DFT results

low cristobalite (silicon(IV) oxide), (001)-oriented surface, 5.3 Å film
functional: PW91
VBM depth below vacuum: 7.8 eV
experiment: SiO2 (amorphous): ionisation energy 9.4 eV

Ge5Si [P3m1], (11-20) surface, 6.1 Å film, hydrogen-capped
functional: DFT-LDA
VBM depth below vacuum: 4.8 eV

MnBi2Se2Te2 [R-3m], sheet, 1 layer
functional: PBE+D3(BJ)
VBM depth below vacuum: 4.7 eV

NaNO2 [Imm2], (010) surface, 5.4 Å film
functional: DFT (r2SCAN)
VBM depth below vacuum: 6.7 eV

MgSn2Br6 [P-31m], (10-10) surface, 12.3 Å film
functional: hybrid DFT (HSE06)
VBM depth below vacuum: 6.5 eV

ordered In0.5Al0.5Sb0.5As0.5 (11-20) surface [P3m1], 19.7 Å film
functional: DFT (PBE)
VBM depth below vacuum: 4.8 eV

ordered W0.5Mo0.5S1.5Se0.5 [Cm], freestanding sheet, 1 layer
functional: vdW-DF-cx
remark: doubtful
VBM depth below vacuum: 6.0 eV

rocksalt barium monotelluride (110) surface [Fm-3m], 4.9 Å film
functional: DFT (PBEsol)
VBM depth below vacuum: 4.4 eV
experiment: BaTe (cubic, Fm-3m): ionisation energy 4.8 eV (298 K, photoelectric threshold)

SnBiSbSe4 [R3m], freestanding sheet, 2 layers
functional: r2SCAN+rVV10
remark: doubtful
VBM depth below vacuum: 5.5 eV

zincblende cadmium monosulfide (110) surface, 12.6 Å film
functional: HSE06@PBE
VBM depth below vacuum: 6.7 eV
experiment: CdS (phase not stated): ionisation energy 6.7 eV (single crystal, (110) face, 1x1 surface)

cuprite-type disilver oxide (111) surface, 8.1 Å film
functional: DFT (PBEsol)
VBM depth below vacuum: 5.1 eV

ordered Hf0.8Zr0.2Se2 [C2/m], freestanding sheet, 1 layer
functional: rev-vdW-DF2
VBM depth below vacuum: 5.7 eV

GaAl2As3 (11-20) surface [P3m1], 8.0 Å film
functional: DFT-LDA
VBM depth below vacuum: 5.4 eV

diaspore (HAlO2) [Pnma], (010) surface, 7.1 Å film
functional: HSE06@PBE
VBM depth below vacuum: 7.9 eV

GeSi2 [Imm2], (100) surface, 7.8 Å film, hydrogen-capped
functional: DFT (PBEsol)
VBM depth below vacuum: 4.6 eV

ordered Sn0.5Ge0.5Se [Pmc2_1], freestanding sheet, 1 layer
functional: rev-vdW-DF2
remark: doubtful
VBM depth below vacuum: 4.5 eV

BiSbSeTe2 [R3m], freestanding sheet, 1 layer
functional: hybrid DFT (HSE06)
remark: doubtful
VBM depth below vacuum: 5.5 eV

ordered Al0.5Ga0.5P0.5As0.5 (010) surface [Pmc2_1], 20.4 Å film
functional: MS2
VBM depth below vacuum: 5.4 eV

cinnabar mercury(II) telluride (10-10) surface [P3_121], 14.3 Å film
functional: PBE+D3(BJ)
VBM depth below vacuum: 4.8 eV
experiment: HgTe (F-43m): ionisation energy 5.5 eV (photoelectric threshold)

Al2AsSb [R3m], (11-20) surface, 8.4 Å film
functional: DFT (PBEsol)
VBM depth below vacuum: 5.1 eV

ZnSnAsSb [R3m], (11-20) surface, 4.3 Å film
functional: PW91
VBM depth below vacuum: 4.9 eV

zincblende Si0.5Ge0.5 (110) surface, 9.8 Å film, hydrogen-capped
functional: DFT-LDA
VBM depth below vacuum: 4.6 eV

ZrSnS4 [P2/m], freestanding sheet, 2 layers
functional: r2SCAN+D3(BJ)
VBM depth below vacuum: 6.9 eV

ordered Sc0.8In0.2N (010) surface [Immm], 9.0 Å film
functional: hybrid DFT (HSE06)
VBM depth below vacuum: 4.4 eV

ordered HgS0.6Se0.4 (11-20) surface [R3m], 6.4 Å film
functional: DFT-LDA
VBM depth below vacuum: 5.7 eV

ordered SrHf0.5Ti0.5O3 (100) surface [I4/m], 11.2 Å film
functional: DFT (PBEsol)
VBM depth below vacuum: 6.2 eV

GaAlSbBi, slab model of the (11-20) surface, about 9 Å thick (on the ordered crystal's own axes), with As for the outermost Bi
functional: PBE+D3(BJ)
VBM depth below vacuum: 4.7 eV

ordered ZnS0.25Se0.25Te0.5 (010) surface [Cm], 10.4 Å film
functional: HSE06@PBE
VBM depth below vacuum: 6.1 eV

AlGa2B3N6 [Cm], (010) surface, 4.3 Å film
functional: SCAN
VBM depth below vacuum: 5.1 eV

trigonal tellurium (0001) surface, 18.0 Å film
functional: BLYP
VBM depth below vacuum: 4.8 eV
experiment: Te (P3121): ionisation energy 4.9 eV (photoemission threshold)

AlN (aluminium nitride) [Fm-3m], (001)-oriented surface, 22.2 Å film
functional: DFT (PBEsol)
VBM depth below vacuum: 4.7 eV
experiment: AlN (P63mc): ionisation energy 9.5 eV (air-exposed epitaxial film, unchanged after sputter and anneal, synchrotron ARUPS)

GaP (gallium monophosphide) [R-3m], (0001)-oriented surface, 6.4 Å film
functional: DFT (r2SCAN)
VBM depth below vacuum: 5.0 eV
experiment: GaP (F-43m): ionisation energy 6 eV (approximate)